Calculated properties

clean W(110), reaction CF3C2H4SH → C3H4F3S* + H* (by S-H scission), in-plane cell area 1.13 nm², pressure of the gas 10 Pa; transition-state theory on rev-vdW-DF2//r²SCAN+rVV10 (remark: this method missed its lab check on sticking probabilities; an upper limit; no saddle was found); log10 of the net rate per site in s⁻¹, ignoring competing reactions (150 °C) 4.4; log10 of the net rate per site in s⁻¹, ignoring competing reactions (250 °C) 4.3; log10 of the net rate per site in s⁻¹, ignoring competing reactions (350 °C) 4.3; log10 of the net rate per site in s⁻¹, ignoring competing reactions (450 °C) 4.2
isolated Ne atom on free-standing pristine single-layer 1H-WSe2, physisorbed configuration; r²SCAN+rVV10; distance from the sheet's mid-plane 4.66 Å; Bader charge of Ne -0.01 e; shortest distance from the guest Ne to the sheet's Se 3.54 Å; largest displacement of an atom of the sheet 0.00 Å; net spin moment 0.00 μB
2×1-reconstructed Si(001) with all other surface sites terminated by Cl, reaction SiHCl(g) → SiHCl* (addition to dangling bonds; the Si atom bridges the two sites) at the two atoms of one dimer (bare Si and bare Si), computational cell spanning 2.36 nm^2; HSE06-D3(BJ)//r²SCAN+rVV10 with a ωB97M-V cluster correction (remark: not checked against measurements); reaction energy (from the separated reactants to the product) -3.04 eV
Σ3 (112)[1-10] symmetric tilt grain boundary of CsCl-structured RuAl with substitutional Zn on Ru sites, solute concentration per unit boundary area: 2.29 nm⁻²; r²SCAN + Landauer transport (remark: this method missed its lab check on pure metals' clean boundaries; may not be converged); specific resistance added to the clean boundary's 0.41 fΩ m²; specific resistance 1.07 fΩ m²; mean electron reflection probability 59.3 %; Landauer conductance per area 0.5566 ×10¹⁵ S/m²